Calculated properties

PBEsol on HSE06 geometries gives an oxygen dopant on a carbon site next to a sulfur dopant on a carbon site in 4H-carborundum (P63mc) (4H, charge state +1, S = 1/2, hh configuration on the C sublattice, approx. C1 symmetry) (remark: probably depends on the cell's size; sensitive to the k-mesh) a total carbon spin population of 0.25 electrons, a total oxygen spin population of 0.02 electrons, a total sulfur spin population of 0.03 electrons and a total silicon spin population of 0.69 electrons.